Simulation summary

Formula & Space group & Functional & Atomic volume [Å³/atom] \\
\hline
HgZn$_{2}$BeTe$_{4}$ & #111 & r2SCAN+SOC & 28.5 \\
Sc$_{2}$Sn$_{2}$Te$_{5}$ & #164 & rVV10 & 32.3 \\
K2Li2TiTe4 & C222 & DFT-r2SCAN & 33.4 \\
Pd3Sn2S2 & R-3m & r2SCAN+D3(BJ) & 19.0 \\